PBEsol predicts that As7B8P [P3m1] has a hole mass (harmonic mean over directions) of 0.307 m_e, a shear modulus (Hill average) of 133.3 GPa, a Young's modulus (Hill average) of 305.9 GPa, a highest zone-centre vibration of the computed cell of 743.7 cm⁻¹, an energy of mixing from BP and BAs in the P63mc structure of 5.129 meV/atom and a Poisson's ratio (Hill average) of 0.148.

r2SCAN+D3(BJ) predicts that Sr4TeSe3 [P4/mmm] has a hole mass (harmonic mean over directions) of 0.422 m_e.